At the r2SCAN+rVV10 level, Na2Ca2N (space group R-3m) shows a width of the clear window above the lowest plasmon of 0.00 eV, a width of the hyperbolic range of photon energy of 0.28 eV, a chroma C* of 26, a lightness L* of 80, a redness a* of 0.00 and a yellowness b* of 26.
According to r2SCAN, Sc6Se8Y (space group Fm-3m, cubic) has a width of the clear window above the lowest plasmon of 0.00 eV, a width of the hyperbolic range of photon energy of 0.00 eV, a chroma C* of 33, a lightness L* of 36, a redness a* of 12 and a yellowness b* of -31.
At the r2SCAN+rVV10 level, In2O6SnTa2 (space group C2/m, monoclinic) shows a width of the clear window above the lowest plasmon of 0.58 eV, a width of the hyperbolic range of photon energy of 3.28 eV, a chroma C* of 5, a lightness L* of 83, a redness a* of -1 and a yellowness b* of 5.